- Al4ZnHf [#65]: r²SCAN field gradient Vzz (Hf) -0.59 ×10²¹ V/m², field gradient's asymmetry (Hf) 0.35, quadrupole coupling size (Hf) 48.1 MHz, highest NQR line (Hf) 10.2 MHz, field gradient Vzz (Zn) 5.72 ×10²¹ V/m², field gradient's asymmetry (Zn) 0.15
- GeSbS [#52]: r2SCAN+rVV10 field gradient Vzz (Sb) -19.3 ×10²¹ V/m², field gradient's asymmetry (Sb) 0.24, quadrupole coupling size (Sb) 254 MHz, highest NQR line (Sb) 75.3 MHz, field gradient Vzz (S) -15.8 ×10²¹ V/m², field gradient's asymmetry (S) 0.49
- NiYLa2 [#63]: r²SCAN field gradient Vzz (Ni) 2.79 ×10²¹ V/m², field gradient's asymmetry (Ni) 0.48, quadrupole coupling size (Ni) 10.9 MHz, highest NQR line (Ni) 5.67 MHz
- D022 Ga3Hf: r²SCAN field gradient Vzz (Hf) -3.98 ×10²¹ V/m², field gradient's asymmetry (Hf) 0.00, quadrupole coupling size (Hf) 324 MHz, highest NQR line (Hf) 69.4 MHz
- Yb2LiF7 [#35]: r²SCAN field gradient Vzz (Li) 0.33 ×10²¹ V/m², field gradient's asymmetry (Li) 0.06, quadrupole coupling size (Li) 0.323 MHz, highest NQR line (Li) 0.162 MHz
- Hf2ThN4 [#63]: r²SCAN field gradient Vzz (Th) 29.8 ×10²¹ V/m², field gradient's asymmetry (Th) 0.27, quadrupole coupling size (Th) 2244 MHz, highest NQR line (Th) 664 MHz, field gradient Vzz (Hf) -14.1 ×10²¹ V/m², field gradient's asymmetry (Hf) 0.58
- Zn2Pt5Ba5 [#12]: r²SCAN field gradient Vzz (Zn) 9.78 ×10²¹ V/m², field gradient's asymmetry (Zn) 0.24, quadrupole coupling size (Zn) 28.8 MHz, highest NQR line (Zn) 8.56 MHz
- SnPtRh6 [#12]: r²SCAN field gradient Vzz (Sn) 1.61 ×10²¹ V/m², field gradient's asymmetry (Sn) 0.81